First-principles data

* Y₃LuS₄Te₂ (C2): B3LYP (remark: doubtful: it includes the strain energy of another functional's geometry) E_mix (ref. Lu₂S₂Te and Y₂S₂Te, both Immm) 0.536 meV/atom